Crystal, System, Method, Remark, Result
amorphous SiO₂ surface bearing 4.1 OH groups per nm², "reaction O-[C4H12NSi]* + WF6 → O-WF5* + [C4H12NSi]F at a full inhibitor layer of bis(dimethylamino)dimethylsilane (bound by SiMe2(NMe2)2 + H* → SiC4H12N* + C2H7N; 2.1 per nm²), at a gas pressure of 10 Pa, in a 1.45 nm² simulation cell", transition-state theory on rev-vdW-DF2//r²SCAN+rVV10, not checked against measurements; one patch of a glass that a learned potential made; the slab has a lower form; with estimated vibrations, "log10(net TOF / s⁻¹) at 250 °C, without competing reactions -14.5; log10(net TOF / s⁻¹) at 400 °C, without competing reactions -11.6; log10(net TOF / s⁻¹) at 550 °C, without competing reactions -9.6"
amorphous Si3N4 with 4.3 NH2 and 4.3 NH per nm², "reaction N-H* + Hf(NEtMe)4 → N-Hf(NEtMe)3* + HNEtMe (Hf(NEtMe)4 = tetrakis(ethylmethylamido)hafnium), 2.33 nm² cell, gas at 10 Pa", transition-state theory on HSE06-D3(BJ)//r²SCAN+rVV10, r2SCAN+rVV10 missed its lab check on sticking probabilities; its edge-sharing tetrahedra may be unusually reactive; one patch of a glass that a learned potential made; the slab has a lower form, "log10(net TOF / s⁻¹) at 150 °C, without competing reactions 4.1; log10(net TOF / s⁻¹) at 250 °C, without competing reactions 3.5; log10(net TOF / s⁻¹) at 350 °C, without competing reactions 2.3; log10(net TOF / s⁻¹) at 450 °C, without competing reactions 1.3"
amorphous Al₂O₃ surface bearing 7.2 OH groups per nm², "reaction MoF6 → MoF5* + F* at a full inhibitor layer of acetic acid (bound by AcOH + OH* → C2H3O2* + H2O; 5.4 per nm²), less one molecule per cell,, at a gas pressure of 10 Pa, in a 1.11 nm² simulation cell", transition-state theory on HSE06-D3(BJ)//r²SCAN+rVV10, "not checked against measurements; one patch of a glass that a learned potential made; other bonds change too; the product can fall back, so it assumes a further step that takes 1 s; the reference layer relaxed to a lower form; the slab has a lower form; with estimated vibrations", "log10(net TOF / s⁻¹) at 250 °C, without competing reactions -22.1; log10(net TOF / s⁻¹) at 400 °C, without competing reactions -20.0; log10(net TOF / s⁻¹) at 550 °C, without competing reactions -18.6"